With PET-OMat-S+D3(BJ) (machine-learned potential), we obtain for C₁₈H₁₆N₂O₄ (P-1) (at p = 4.5 GPa) a lowest optical phonon frequency at Γ (imaginary shown as negative) of 91.63 1/cm. With DFT-PBEsol, we obtain for CoBaSe₂O₈ (R-3) (120° spiral magnetic order) a net magnetization of 0.0 μB/atom. With DFT (r2SCAN), we obtain for a 2D sheet of WNbTe₄ (uniaxial ΔL/L0 = +0.5% along the in-plane direction orthogonal to a shortest lattice vector) an in-plane lateral strain of -0.058 %. With r²SCAN+rVV10, we obtain for 2H-WTe₂ (at p = 2 GPa) an E_onset (α = 10 μm⁻¹) of 1.495 eV, a reflectivity R(λ = 589 nm) of 42.86 %, a n at 589 nm of 4.495, an imaginary part of the refractive index at 589 nm of 1.129, a n at 193 nm of 1.414 and an imaginary part of the refractive index at 193 nm of 2.308.